In experiments on MgO (magnesia, Fm-3m), the density is 3.58 g/cm³. We ran r2SCAN+rVV10 on MgO (P4/mmm) and found that its density is 2.188 g/cm³, its mean distance to the nearest neighbour is 1.976 Å, its lattice constant a is 2.795 Å, its lattice constant c is 3.915 Å and its mean distance from the Mg site to its 4 nearest neighbours is 1.976 Å.
When ordered Sn0.25Ge0.25Si0.5O2 (P2/m) is calculated with HSE06@PBE, the calculated band gap is 4.01 eV.
When WMoSe6 (P4/mmm) is calculated with PET-OMAD-S (machine-learned potential), the lowest optical phonon at the zone centre (negative if imaginary) is -72.12 cm⁻¹.
We ran PBEsol on ordered W0.6Mo0.4N (Cm) (-1% biaxial strain in the (100) plane) and found that its calculated band gap is 0.00 eV.
We ran LDA on HgCs2F4 (I4/mmm) (-3% biaxial strain in the (001) plane) and found that its volume is 19.9 Å³ per atom.
When Ga2AlP3 (P3m1) is calculated with HSE06@PBE, the calculated smallest direct gap is 2.839 eV.
We ran r2SCAN+D3(BJ) on cubic perovskite LAO (+1.5% uniaxial strain along [110]) and found that its hole mass (harmonic mean over directions) is 0.916 m_e, its energy relative to the unstrained cell is 2.741 meV/atom and its uniaxial stress, positive in tension is 5.386 GPa.
As measured, Ru2Ge3 (P-4c2) has a band gap of 0.34 eV (tetragonal high-temperature phase, high-temperature phase, gap derived from resistivity, resistivity vs temperature). We ran HSE06 on high-temperature Ru2Ge3 and found that its calculated smallest direct gap is 0.779 eV.
In experiments on Zr0.5Ti0.5O2 (orthorhombic, Pbcn), the density is 5.15 g/cm³ (theoretical density from unit cell). We ran PBEsol on ordered Zr0.5Ti0.5O2 (Pc) and found that its lattice constant a is 4.951 Å, its lattice constant b is 4.956 Å, its lattice constant c is 5.341 Å, its density is 5.180 g/cm³, its mean distance to the nearest neighbour is 1.912 Å and its β of the conventional cell is 96.42 °.
When AgTe (F-43m) is calculated with PBEsol, the density of states within about 0.2 eV of the Fermi level is 0.804 states/eV per atom, the mean Fermi velocity is 6.014 10⁵ m/s, the elastic constant C11 is 52.80 GPa, the elastic constant C12 is 53.05 GPa and the elastic constant C44 is 3.54 GPa.
When Ti2Cd (I4/mmm) (on the lattice of Hf2Cd) is calculated with PBE, the mean distance to the nearest neighbour is 2.947 Å and the mean distance from the Ti site to its 12 nearest neighbours is 3.100 Å.
When AlGaO3 (Cm) (+2% uniaxial strain along [010], other dimensions held) is calculated with PBE, the hole mass (harmonic mean over directions) is 4.393 m_e, the energy relative to the unstrained cell is 3.993 meV/atom and the uniaxial stress, positive in tension is 6.515 GPa.